| formula | system | theory | remark | result |
|---|---|---|---|---|
| gas-phase elimination of atomic fluorine from TeF2⁺ yielding TeF⁺ | - | ωB97M-V//ωB97X-D3(BJ) | not checked against measurements | dissociation energy at 0 K 3.56 eV |
| phosphosilicate glass (P/Si molar ratio 0.125, simulated as Si32P4O74) | reaction Si-O + H2O → Si-OH + H-O of one molecule with one Si-O bond, at one 1.62 Å bond picked as typical, with the attacked Si bonded to 4 O, and the leaving O to 2 Si at an angle of 148° to the bond | rev-vdW-DF2 on r²SCAN+rVV10 geometries | barely checked against measurements; the glass is a bond-switching model; probably about 0.2 eV too low, to judge by coupled cluster on molecules | transition-state energy (relative to the free gas and the empty glass) 1.40 eV; activation barrier (from the molecule's lowest state beside the bond) 1.52 eV |